Calculated properties

PBE0-D3(BJ)//ωB97X-D3(BJ) run on the gas-phase dissociative electron attachment e⁻ + SeO2Br2 → SeO2Br + Br⁻ (remark: not checked against measurements) finished: thermochemical threshold energy at 0 K = -1.77 eV
transition-state theory on r²SCAN+rVV10 run on disordered RuO2 layer on Ru(0001), with 3.8 OH per nm² (a model of ruthenium's native oxide), reaction MoCl5 → MoCl4* + Cl* at a full inhibitor layer of (dimethylamino)trimethylsilane (bound by SiMe3(NMe2) + H* → SiC3H9* + C2H7N; 2.5 per nm²), 1.57 nm² cell, gas at 10 Pa (remark: not checked against measurements; one patch of a glass that a learned potential made; the top may be a constrained point on the way into the layer; with estimated vibrations) finished: Arrhenius activation energy of the reaction from the adsorbed state (400 °C) = 0.73 eV, log10 of the prefactor of the reaction from the adsorbed state in s⁻¹ (400 °C) = 11.0, log10 of the rate constant of the reaction from the adsorbed state in s⁻¹ (400 °C) = 5.6, log10 of the reverse rate constant in s⁻¹ (400 °C) = 8.0, log10 of the forward rate per site in s⁻¹, ignoring the reverse reaction (400 °C) = -2.9